CaSc4Pd5, (110) film, about 9 Å thick (on the ordered crystal's own axes), with La for the outermost Ca by r2SCAN -> average DOS within approximately ±0.2 eV of the Fermi level 0.592 states/eV per atom
Au3Sb2(010) slab in Pbam, 12.6 Å slab by MVS (remark: doubtful) -> average DOS within approximately ±0.2 eV of the Fermi level 0.341 states/eV per atom
Pd2PtMg3(101) slab in P4/mmm, 11.5 Å slab by vdW-DF-cx -> average DOS within approximately ±0.2 eV of the Fermi level 0.303 states/eV per atom
Zn2AuY3 in P-3m1 by HSE06 -> average DOS within approximately ±0.2 eV of the Fermi level 0.554 states/eV per atom
CrMo3(110) slab in P4/mmm, 6.5 Å slab by LDA (remark: doubtful) -> average DOS within approximately ±0.2 eV of the Fermi level 0.960 states/eV per atom
SrYAu2Zn2 in P-3m1 by HSEsol -> average DOS within approximately ±0.2 eV of the Fermi level 0.539 states/eV per atom
AuMoV2(100) slab in P4/nmm, 9.2 Å slab by PBEsol -> average DOS within approximately ±0.2 eV of the Fermi level 1.011 states/eV per atom
SnCa3(0001) slab in P63/mmc, 11.1 Å slab by HSE06 -> average DOS within approximately ±0.2 eV of the Fermi level 0.607 states/eV per atom
Mn2BaGe2(101) slab in I4/mmm, 11.5 Å slab by PBEsol -> average DOS within approximately ±0.2 eV of the Fermi level 0.659 states/eV per atom, spin polarization ratio near the Fermi energy -13.37 %, largest single-site spin moment (m_max) 2.983 μB
AlTi(001) slab in I41/amd, 10.9 Å slab by r2SCAN -> average DOS within approximately ±0.2 eV of the Fermi level 0.675 states/eV per atom
Pd5Se(100) slab in C2/m, 7.7 Å slab by HSE06 -> average DOS within approximately ±0.2 eV of the Fermi level 0.541 states/eV per atom
In2CuCa in Cmcm by LDA -> average DOS within approximately ±0.2 eV of the Fermi level 0.322 states/eV per atom
Nb5W2 in I4/mmm, (100) surface, 4.8 Å film by r2SCAN+SOC -> average DOS within approximately ±0.2 eV of the Fermi level 0.797 states/eV per atom
ZnAg3Y4(110) slab in P4/mmm, 12.6 Å slab by HISS -> average DOS within approximately ±0.2 eV of the Fermi level 0.648 states/eV per atom
AuPd2Sc3Mg3(10-10) slab in P-62m, 6.2 Å slab by r2SCAN -> average DOS within approximately ±0.2 eV of the Fermi level 0.858 states/eV per atom
Ru6Ti5As(001) slab in Immm, 19.3 Å slab by HSE06 -> average DOS within approximately ±0.2 eV of the Fermi level 0.365 states/eV per atom
Ga2CoRu in Fm-3m by PBEsol -> average DOS within approximately ±0.2 eV of the Fermi level 0.499 states/eV per atom, average vF 4.738 10⁵ m/s
U2PN2 in P-3m1, (11-20) surface, 7.5 Å film by TASK -> average DOS within approximately ±0.2 eV of the Fermi level 0.786 states/eV per atom, spin polarization ratio near the Fermi energy 100 %, largest single-site spin moment (m_max) 1.734 μB
TiMnFeAl in F-43m, (110) surface, 8.2 Å film by PBEsol (remark: doubtful) -> average DOS within approximately ±0.2 eV of the Fermi level 0.885 states/eV per atom, spin polarization ratio near the Fermi energy -47.19 %, largest single-site spin moment (m_max) 2.809 μB
Ti2Te(101) slab in I4/mmm, 13.0 Å slab by HISS -> average DOS within approximately ±0.2 eV of the Fermi level 0.488 states/eV per atom
VO in P4/nmm, (100) surface, 9.8 Å film by HSE06 -> average DOS within approximately ±0.2 eV of the Fermi level 0.088 states/eV per atom
Mg3IrCu in Cmcm by MVS -> average DOS within approximately ±0.2 eV of the Fermi level 0.363 states/eV per atom
Mg2ZnSi in Amm2 by r2SCAN -> average DOS within approximately ±0.2 eV of the Fermi level 0.259 states/eV per atom, average vF 9.159 10⁵ m/s
Mg2Zr2Ti in I4/mmm, (110) surface, 8.5 Å film by HSE06 -> average DOS within approximately ±0.2 eV of the Fermi level 0.742 states/eV per atom